DFT results

Ti adatom on freestanding 1H-MoS2 (monolayer, ε = 2% biaxial tension) with one S vacancy on each side, nearest to each other, in its adsorbed configuration
functional: r2SCAN+rVV10
remark: this method missed its lab check
distance from the sheet's mid-plane: 1.75 Å

lone Ga atom on a substrate-free pristine 1H-NbS2 single layer, in its adsorbed configuration
functional: rev-vdW-DF2
remark: the same calculation in r2SCAN+rVV10 missed its lab check
distance from the sheet's mid-plane: 3.45 Å